Compound & System & Method & Remark & Result \\
\hline
the reaction AlH(N(CH3)2)2* → Al(N(CH3)2)2* + H* on Al/Ni-terminated NiAl(110) & - & r²SCAN+rVV10//rev-vdW-DF2 & this method puts whole depositions too far uphill & reaction energy E$_{rxn}$, non-interacting separate adsorbates 0.00 eV \\
F-terminated m-HfO$_2$(-111) (18.3 F nm⁻²) & etch step *HfF5 + HCl(g) → *HfF5-Cl + H (on 1 F) (HCl splitting its H-Cl bond), 1.31 nm² cell & HSE06-D3(BJ)//r²SCAN+rVV10 & not checked against measurements; other bonds change too; the product isn't quite the equation's; the surface is metastable, as it has a lower form & ΔE$_{rxn}$ (separated reactants → product) -0.13 eV \\